| compound | symmetry | system | functional | remark | static k value |
|---|---|---|---|---|---|
| CuNaSe | Cmcm, No. 63 | at 6 GPa | PBEsol | - | 11.5 |
| CaCu2Te2 | P-3m1 | - | PBEsol | doubtful | 15.8 |
| Na₂S₃ScSeY | Pm, No. 6 | - | PBEsol | - | 15.5 |
| ordered Ga₀.₂Al₀.₈P | I4̄, No. 82 | +0.5% biaxial strain in the (110) plane | r2SCAN | - | 9.9 |
| Na2TiSe3 | Imm2 | on the lattice of Ag2TiSe3 | r2SCAN | - | 6.4 |
| Li2TlGaTe4 | I-4 | - | r2SCAN+D3(BJ) | - | 11.5 |
| In₂STe₂ | Cc, No. 9 | - | PBEsol | doubtful | 15.0 |
| In₂S₃SeZn | Cm, No. 8 | - | r2SCAN | - | 9.5 |